Calculated properties

LaFe2Ge2 [I4/mmm], uniaxial strain ε = -0.8% along [100]; PBEsol+DMFT; largest lasting moment of a d shell in the paramagnet 0.463 μB; largest instantaneous moment of a d shell 1.827 μB; mass enhancement of the quasiparticles 1.519
L21 HfNi2Al; PBEsol+DMFT; largest lasting moment of a d shell in the paramagnet 0.088 μB; largest instantaneous moment of a d shell 1.014 μB; mass enhancement of the quasiparticles 1.230
CrNi3 [Pm-3m], in the CrIr3 lattice; PBEsol+DMFT; largest lasting moment of a d shell in the paramagnet 4.236 μB; largest instantaneous moment of a d shell 4.342 μB
NbS2 [R-3m]; PBEsol+DMFT; largest lasting moment of a d shell in the paramagnet 0.166 μB; largest instantaneous moment of a d shell 1.675 μB; mass enhancement of the quasiparticles 1.118
fluorite-type NiSi2, sheared by +2.25% between the [110] and [001] axes; PBEsol+DMFT; largest lasting moment of a d shell in the paramagnet 0.035 μB; largest instantaneous moment of a d shell 0.972 μB; mass enhancement of the quasiparticles 1.061
Ti2ZnGa [P4/mmm]; PBEsol+DMFT; largest lasting moment of a d shell in the paramagnet 0.359 μB; largest instantaneous moment of a d shell 1.694 μB; mass enhancement of the quasiparticles 1.395
Pd3S2 [R32]; PBEsol+DMFT; largest lasting moment of a d shell in the paramagnet 0.038 μB; largest instantaneous moment of a d shell 0.860 μB; mass enhancement of the quasiparticles 1.098
HfVI6 [C2/m], +1.5% biaxial strain in the (0001) plane, other dimensions held; PBEsol+DMFT; largest lasting moment of a d shell in the paramagnet 2.992 μB; largest instantaneous moment of a d shell 3.130 μB